| crystal | space group | method | E_form [eV/atom] | measured |
|---|---|---|---|---|
| Ca3 N2 | R-3m, no. 166 | r2SCAN | -0.61 | Ca3 N2 (hexagonal): formation enthalpy = -432 kJ/mol, or -0.895 eV/atom |
| Al1 As1 Be1 Te1 | R3m, no. 160 | r2SCAN | -0.53 | - |